DFT results

Compound & Symmetry & System & Functional & Remark & Result \\
\hline
RhSc16Ca7Se32 & P-1 & - & HSEsol & - & formation energy -1.95 eV per atom \\
Ti5Al2N3(01-12) & R-3m & - & DFT-r2SCAN & on (01−12), with the saddle 0.12 eV below the gas & dissociative adsorption barrier of gas-phase NH3 (r2SCAN) 0.00 eV \\
Mo3KTe3(12-30) & P6_3/m & - & r2SCAN+rVV10 & - & E_surf 0.34 J/m² \\
TiFe2Si & Fm-3m & neutral Fe vacancy (VFe), iron-rich environment & DFT-r2SCAN & - & formation energy 1.24 eV \\
clinopyroxene CaZnGe2O6 & C2/c & - & r2SCAN+U, scaled to measurement & - & Mn²⁺ luminescence energy from r2SCAN+U 1.86 eV \\
Zn12Sm & I4/mmm & - & DFT-r2SCAN & 4f levels left out & computed band-gap energy 0.00 eV \\
Hf3NaN4 & C2/m & - & DFT-r2SCAN & - & net spin moment 0.00 Bohr magnetons per atom \\
TiLaKO4 & P4/nmm & - & DFT-r2SCAN & - & ρ_calc 4.85 g/cm3; formation energy with respect to competing phases -23 meV atom⁻¹; E_coh 6.24 eV per atom \\
Cu3Ni4Hf2(2 0 -1) & C2/m & nonmagnetic calculation & DFT-r2SCAN & - & E_surf 2.06 J/m² \\
GaTa(2 1 1) & P4/mmm & - & DFT-r2SCAN & - & E_surf 1.86 J/m² \\
luzonite-type Ga3InP4 & - & - & derived from HSE06, and from the study of doping limits (r2SCAN+rVV10, against HSE06's band edges) & - & energy span from the hole-doping limit to the electron-doping limit 2.77 eV \\
thorium nitride fluoride & R-3m & - & optB86b-vdW & - & formation energy -2.99 eV per atom \\